Computed values

formula & symmetry & system & theory & remark & result \\
\hline
gaseous GeMe3(acac) & - & name: (acetylacetonato)trimethylgermane & binary-encounter-Bethe (BEB) theory on G0W0 levels//ωB97X-D3(BJ) & not checked against measurements & energy of the electron-impact ionisation cross-section maximum 74 eV \\
amorphous In-Ga-Zn-O (In:Ga:Zn = 2:3:1) & - & Ga atom (bonded to 5 O; to 4 O without the defect; 2.60 Å from the defect) at interstitial H (charge +1; as a hydroxyl; nearest metals Ga at 2.6 Å, Ga at 2.6 Å, In at 2.7 Å, Zn at 2.8 Å and Ga at 2.8 Å) & HSE06 on r²SCAN geometries & such values missed their lab check; a learned potential made the glass; includes a lasting rearrangement of the glass & ⁷¹Ga quadrupolar coupling constant C_Q 34.6 MHz \\
isolated Co adatom on Ru(0001) with 25% Ga in the top layer & - & - & PBEsol & the added element's arrangement is assumed & adatom–Ru bond length (shortest) at the lowest-barrier diffusion transition state 2.21 Å; z_TS − z_top(clean) for the lowest-barrier hop 1.47 Å; Bader charge in the transition state (TS) of the easiest hop 0.06 e; unsigned Hirshfeld spin moment of the adatom in the transition state for the easiest hop 1.69 Bohr magnetons \\
SnO2 (tetragonal, P42/mnm) with 3.12% I occupancy of the O site (1.7×10²¹ cm⁻³) & - & q = 0 dopants in a periodic supercell, undoped-host r2SCAN lattice parameters, site symmetry C_s, scalar-relativistic & TASK on r²SCAN geometries & not checked against measurements; the host is distorted throughout the cell; another form is close in energy, and other methods may prefer it & doping-induced shift of the lowest VBM-derived level -0.220 eV; spectral weight in the lowest-energy level arising from valence band edge splitting 66 %; doping-induced shift of the second-lowest sublevel of the split valence band edge 0.370 eV; share of the valence-band-edge spectral weight in the second-lowest split level 13 % \\
rhombohedral dibismuth tritelluride & R-3m, no. 166 & Li_i defect, chemical potentials referenced to the elemental phases & HSE06 & a lower state may be missing; not checked against measurements & formation energy (E_F = E_g/2) -1.39 eV; defect charge state q (E_F at midgap) 1 e; formation energy at the VBM for charge state +1 -1.82 eV \\
amorphous In-Ga-O with In:Ga = 1:2 & - & O atom (bonded to 2 In and 2 Ga; 3.29 Å from the defect) at an O vacancy holding one H (charge -1; as H on metal; the missing O was bonded to 2 In and 1 Ga; nearest metals In at 1.6 Å, Ga at 1.8 Å, In at 2.5 Å, Ga at 3.1 Å and Ga at 3.3 Å) & HSE06 on r²SCAN geometries & such values missed their lab check; a learned potential made the glass; metals trap two of the electrons, and in HSE06 such forms are almost never as stable as charge +1 & ¹⁷O quadrupole coupling constant (C_Q) 1.52 MHz \\
Ti in place of Zr at the 180° domain wall on (010) in polar orthorhombic (Pca21) ZrO2 & - & with the tetragonal pattern kept and the polar layers in register, charge 0, defect at (0, 0, 0) of the non-polar parent's cell, one defect per 54 Å² of wall, wall moving with oxygen staying in its cation tetrahedron & LDA on r²SCAN+rVV10 geometries & not checked against measurements; may be far too low, as this method favours a form midway through the step & activation energy for the domain wall to step through the defect (easier direction) 0.092 eV; domain-wall step barrier through the defect, harder direction 0.144 eV; barrier to domain-wall motion in the defect-free reference, same wall area 0.174 eV \\
O vacancy close to the SiO2/GaN interface for the two polar orientations of GaN & - & 6.1 Å into the amorphous SiO2 from interface 1, the Ga face, (0001), of GaN against SiO2, total charge 0, reaction: Si-Si + a free H atom → Si• + H-Si, or a bridge of H & r²SCAN & one path at one site in one model; the start was held apart, and is no minimum; a doubtful saddle; no saddle lies above both ends; only H's modes are counted; not checked against measurements & vibrational zero-point term in the forward activation barrier for ¹H 0.000 eV; zero-point vibrational energy (ZPVE) correction to the forward barrier height, deuterium case 0.000 eV; ΔE_ZPE,rev (H) -0.200 eV; ZPE(transition state) − ZPE(final state) for deuterium -0.141 eV; ΔE_ZPE (reaction, H) 0.200 eV; ΔE_ZPE (reaction, D) 0.141 eV \\
monolayer WSe2 capped with amorphous Al2O3 & - & Al atom (bonded to 4 O at 1.71 to 1.89 Å; 1.7 Å from the defect's centre; 2.0 Å into the amorphous Al2O3 from the interface) at an O dangling bond (backed by two Al) (charge -1; 1.3 Å into the amorphous Al2O3 from the interface) in a stack & HSE06 ΔSCF on HSE06+D3(BJ) geometries & atoms' shifts narrowly missed their lab check; one small model of the interface; the frozen core made Al's shifts 12% off in test molecules & core-level shift (CLS) of Al 2p from its mean binding energy inside the pristine (defect-free) amorphous Al2O3 -0.68 eV \\
TaCl5 adsorbed at a hydroxylated wurtzite ZnO(0001) surface bearing 5.6 OH in bridging sites per nm² & - & coverage 0.92 × 10¹⁴ cm⁻², molecular state & HSE06-D3//r²SCAN+rVV10 & not checked against measurements; the slab has an unscreened polarization field; at best metastable, as a reacted form is lower in r2SCAN+rVV10; a bond of the surface opens & ΔE_ads (negative means binding) -4.49 eV \\
TaAl3 & I4/mmm & D022 structure, under a constant hydrostatic pressure of 4 GPa, in tension along [001], other stresses relaxed, stress and strain counted from the hydrostatic state & r²SCAN & past the first instability in r2SCAN & lateral strain ε_lat parallel to [100] at 32.5% axial extension -2.4 % \\
α-cristobalite SiO2(101) slab with 4.9 single Si–OH groups per square nanometer of surface & - & reaction O-Si(SiCl3)Cl2* + H2O → O-SiCl2(OH)* + SiHCl3 (co-reactant's ligand exchange; following O-H* + Si2Cl6 → O-Si(SiCl3)Cl2* + HCl; the grafted Si is bonded to one O of the surface; SiCl3 = trichlorosilyl), simulation cell of area 1.63 nm² & r²SCAN+rVV10 & not checked against measurements; other bonds change too & reaction energy with reactants and products at infinite separation -0.90 eV; reaction energy ΔE_r before product desorption, referenced to the separated reactants -1.40 eV; E_des of the gas-phase product 0.50 eV \\
C & Fd-3m & cleavage through a sheet of interstitial Li in the (111) plane, 4.56 Li per nm² or 1 per 4 primitive cells of the plane, neutral cell, cut between atomic planes 1.54 Å apart & r²SCAN+rVV10 on r²SCAN geometries & not checked against measurements; may depend on the slab's thickness; less certain, as the guest may lift the face's reconstruction & change in relaxed ideal work of fracture per Li atom (energy at the new surface minus that in the bulk, negative if embrittling) -8.20 eV; relative change in relaxed work of separation with respect to the pure crystal -70.8 %; relaxed work of separation W_sep (both surfaces combined) 2.47 J/m^2 \\
polar o-Hf0.5Zr0.5O2 co-doped with cation-site Ga (3.12%) and anion-site F (1.56%) & - & at zero stress, single quasirandom Zr16Hf15GaO63F supercell without domain walls, tensor axes: 1 long axis, 3 along P (P = 0 in fluorite) & r²SCAN+rVV10 & not checked against measurements & elastic modulus C44 86 GPa; elastic modulus C55 87 GPa; elastic modulus C66 127 GPa \\
cobalt adatom on free-standing single-layer 1T-HfS2 & - & - & r²SCAN+rVV10 & depends on the cell's size; not checked against measurements & E_f^0 referenced to hcp cobalt 1.33 eV \\
shorted FeCAP made of (001)-oriented Pca21 Hf0.5Zr0.5O2 and (111)-oriented, nitrogen-terminated TiN electrodes & - & 8 cation planes thick, ordered alloy, rock-salt TiN strained to fit the film, abrupt single-domain model, polarization counted from cubic fluorite, with 1/2 O added and 1/2 H added for each outermost cation at its top interface, polarized toward the top interface & PBEsol on r²SCAN+rVV10 geometries & not checked against measurements; an electrode reconstructed; an electrode reconstructed in the reference capacitor; includes any change in the interface's reconstruction & energy of OH addition to the stoichiometric interface with respect to O2 and H2 at 0 K, uncorrected -2.90 eV per OH added \\
amorphous Ga-Zn-O with Ga:Zn = 2:1 & - & Ga atom (bonded to 4 O; 3.81 Å from the defect) at an O vacancy (charge 0; the missing O was bonded to 2 Ga and 1 Zn; nearest metals Zn at 1.3 Å, Ga at 1.6 Å, Ga at 2.8 Å, Ga at 3.2 Å and Ga at 3.5 Å) & LAK on r²SCAN geometries & such values missed their lab check; a learned potential made the glass; includes a lasting rearrangement of the glass & ⁷¹Ga quadrupolar coupling constant C_Q -20.0 MHz \\
polar orthorhombic (Pca21) HfO2 with Ti on 12.5% of the cation sites & - & clamped to the polar phase's (001) plane at -2% biaxial strain, in its own lowest orientation, one quasi-random Hf28Ti4O64 cell & r²SCAN & not checked against measurements & calculated energy band gap (counting any defect levels) 3.32 eV \\
BN in the cubic F-43m structure with 6.25% of the N atoms replaced by Si (5.3×10²¹ cm⁻³) & - & periodically repeated neutral impurity with -43m point symmetry, at the pure host's r2SCAN lattice constants, SOC not included & HSE06 on r²SCAN geometries & not checked against measurements; another form is close in energy, and other methods may prefer it; its carriers are neither clearly free nor bound; the valence band edge is ill-defined & calculated centroid of the lowest majority-spin in-gap impurity band above the VBM 1.21 eV; calculated bottom of the lowest majority-spin impurity band in the gap, above the valence band edge 0.90 eV; calculated maximum energy of the lowest majority-spin defect band in the gap above the valence band edge 1.90 eV; electron occupancy of the lowest spin-up (majority) impurity band in the gap 100 %; Si character of the lowest majority spin in-gap impurity band 27 %; localisation on the atoms neighbouring Si of the lowest majority-spin in-gap impurity band 34 % \\
amorphous Ga-Zn-O with Ga:Zn = 1:5 & - & Ga atom (with a share of the trapped electrons; neighbours O at 1.83, 1.85 and 1.99 Å; nearest metal Ga at 2.42 Å; 1.27 Å from the defect) at an O vacancy (charge 0; the missing O was bonded to 2 Ga and 1 Zn; nearest metals Ga at 1.3 Å, Ga at 1.5 Å, Zn at 2.6 Å, Zn at 3.1 Å and Zn at 3.1 Å) & LAK on r²SCAN geometries & such values missed their lab check; a learned potential made the glass & ⁷¹Ga quadrupolar coupling constant C_Q 30.7 MHz; quadrupole asymmetry parameter η 0.65 \\
Zn- and W-codoped o-Hf0.5Zr0.5O2 (Pca2₁), Zn at 3.12% and W at 3.12% of the cation sublattice & - & zero stress, one Hf15Zr15ZnWO64 SQS supercell, coherent switching, oxygen moving across the cation planes, Pbcm pathway & r²SCAN+rVV10 & - & V‡ per cation site 32.58 Å³; calculated energy band gap (at the transition state) 2.69 eV \\
the gas-phase reaction MoH2Cp2 + cyclo[CH2SiH2CH2SiH2] → MoH(CH2SiH2CH2SiH3)Cp2 & - & second reactant: a molecular model of a carbosilane ring of two Si; surface modeled: a low-k organosilicate & PBE0-D3(BJ)//ωB97X-D3(BJ) & not checked against measurements & ΔH of reaction at 298 K -18.4 kJ/mol \\
oxygen interstitial near the heterointerface of an amorphous HfO2 film on amorphous Al2O3 & - & in amorphous Al2O3, 5.5 Å away from interface 1, relaxed coordination 1 × Al + 1 × O in charge state +1 and 3 × Al in charge state -2 & HISS & one site in one model; a metastable level in HSE06; not converged with the cell's size; the same calculation in HSE06 missed its lab check & defect level (-1/-2) above E_V of a-HfO2 2.12 eV \\
tetragonal SrTiO3 & I4/mcm & Ir on Ti's site, charge 0, spin 1/2, about C1 symmetry, nucleus: O with 2 Ti at 1.89 to 2.03 Å and 2 Sr at 2.67 to 2.69 Å, 4.26 Å from the atom with the most spin & DD-PBE0 on HSE06 geometries & some of the distortion may be the host's own & ¹⁷O Fermi contact term -1.11 MHz; anisotropic ¹⁷O hyperfine coupling constant b (A∥ = a + 2b) -1.40 MHz; quadrupolar coupling constant χ of oxygen-17 -0.94 MHz; N↑ − N↓ in the atom's Voronoi cell 0.008 electrons \\
zirconium(IV) carbide & Fm-3m, no. 225 & (210) slab, bulk cleaved between layers separated by 1.05 Å, 15.8 Å slab with Zr and C in each outermost layer, after relaxation in the 1×1 cell, Zr lying 0.01 Å inward of the outermost atom & r²SCAN & - & out-of-plane displacement Δz from the bulk site (positive outward) -0.12 Å; displacement parallel to the surface from the ideal bulk site 0.14 Å; net Bader charge 1.84 e; minimum Zr-C distance 2.108 Å \\
Pt(111) with adsorbed (CH3)3CNH2 & - & - & rev-vdW-DF2 & - & vibrational zero-point energy change accompanying adsorption 0.05 eV; q_Bader(ads) 0.30 e; adsorbate-induced work function change, one adsorbate per 1.29 nm² -1.23 eV; harmonic ν_max of the adsorbate 3335 1/cm \\
free-standing (011) slab of polar orthorhombic (Pca21) Hf0.5Zr0.5O2 with 8 cation layers & - & polar direction c, Hf/Zr/Hf/Zr plane sequence, each surface loses 1 O and gains as many NH per 37 Å² cell & r²SCAN+rVV10 & not checked against measurements; includes the effect of the field from its faces' net charge; it may have no barrier to the lower form; only metastable & half the slab's total excess 2D stress along the 5.25 Å lattice vector (tensile positive) -1.92 N/m; excess stress per surface transverse to the 5.25 Å cell edge (positive values tensile) 2.48 N/m; abs. excess shear stress (per face, along the 5.25 Å cell axis) 2.27 N/m \\
silicon carbodiimide nitride & Aea2, no. 41 & Rh_C defect, μ_Rh = 0 eV and μ_C = 0 eV, referenced to the elements & r²SCAN with HSE06 band edges & the host itself is unstable; the chemical potentials are unsure; not converged with the cell's size; the defect may not keep this charge in a larger cell; not checked against measurements & formation energy at the VBM for charge state +2 4.28 eV \\
elemental silicon-I & - & Zn_Si-Sn_Si complex, most stable geometry for each charge state & HSE06 & a charge isn't stable at this strain & defect level (-1/-2) above E_v with -2% biaxial strain in the (001) plane, in the energetically preferred orientation 0.892 eV; defect level (-1/-2) above E_v with +2% biaxial strain in the (001) plane, in the energetically preferred orientation 0.805 eV \\
gaseous Si(NMe2)2(OH) & - & name: bis(dimethylamido)(hydroxo)silicon & binary-encounter-Bethe (BEB) theory on G0W0 levels//ωB97X-D3(BJ) & not checked against measurements & total ionisation cross section σ_ion for 8 eV electrons 0.109 Å²; total ionisation cross section σ_ion for 10 eV electrons 0.740 Å²; total ionisation cross section σ_ion for 12 eV electrons 1.60 Å²; total ionisation cross section σ_ion for 15 eV electrons 3.62 Å²; total ionisation cross section σ_ion for 20 eV electrons 8.46 Å²; total ionisation cross section σ_ion for 30 eV electrons 15.6 Å² \\
wurtzite gallium mononitride & P63mc, no. 186 & Be_i-Ca_Ga complex, charge state +1, C1 symmetry, close to Cs & r²SCAN & further local modes may be missing & minimum Be-N bond distance at the defect site 1.586 Å; total spin moment m_spin 0 Bohr magnetons \\
P21/c monoclinic phase of ZrO2 with Ba dopants on 3.12% of cation sites and Mo co-dopants on 3.12% & - & cell and ions relaxed to zero stress, single Zr30BaMoO64 SQS cell & r²SCAN+rVV10 & not checked against measurements & average ion-clamped dielectric constant ε_∞ 5.04 \\